{"compound": "OH-terminated anatase TiO2(001) (4.7 terminal OH nm⁻²)", "system": "surface Ti atom (bonded to 5 O, and to Cl of the adsorbate; 1.6 Å below the adsorbate-free surface's top heavy atom; one of 2 alike) beside intact adsorbed SiCl4, adsorbed at a surface density of 0.78 × 10¹⁴ per cm²", "method": "r²SCAN ΔSCF on r²SCAN+rVV10 geometries", "remark": "its lab check passed, but had no case like this; the real surface's full reconstruction is left out; its calibration, in a metal, may not carry over; less sure for a transition metal in a compound", "Ti 2p3/2 binding energy (referenced to the vacuum level of the adsorbate-free surface, calibrated to one measured line) [eV]": 463.44}
{"compound": "clean C54-TiSi2(001) slab", "system": "surface Ti atom (bonded to H and 8 Si; 0.1 Å below the adsorbate-free surface's top heavy atom) beside reacted AlHMe2 (split into C2H6Al (on Si and Ti) and H (on Si and Ti)), adsorbed at a surface density of 0.64 × 10¹⁴ per cm²", "method": "RPBE ΔSCF on r²SCAN+rVV10 geometries", "remark": "its lab check passed, but had no case like this; the thin slab distorts; the surface is metastable, as it has a lower form; its calibration, in a metal, may not carry over; other products may be lower", "binding energy of the Ti 2p3/2 photoemission line (zero at the Fermi level, calibrated using one measured line) [eV]": 453.72}
{"compound": "pristine TiN(100)", "system": "surface Ti atom (bonded to 5 N, and to C of the adsorbate; 0.1 Å below the adsorbate-free surface's top heavy atom) beside intact adsorbed CH2, adsorbed at a surface density of 0.86 × 10¹⁴ per cm²", "method": "r²SCAN ΔSCF on r²SCAN+rVV10 geometries", "remark": "its lab check passed, but had no case like this; its calibration, in a metal, may not carry over", "binding energy of the Ti 2p3/2 photoemission line (zero at the Fermi level, calibrated using one measured line) [eV]": 454.91}